DFT results

Mo substituted on the Cu sublattice at the Al-terminated θ-CuAl₂(001) ‖ O-terminated α-quartz SiO₂(0001) coincidence interface, substitutional at the Cu site under greatest compression, 1.08 nm² per solute, 3:5 supercell matching, rotation 15°, in-plane strain in SiO₂ of 3.5% and -0.4%; r2SCAN (remark: not checked against measurements; an idealized interface, with no sites tried inside the SiO2; the partner has distorted; the solute relaxes over 1 Å off that site); E_seg relative to a substitutional site in bulk CuAl₂ (negative if bound) 0.05 eV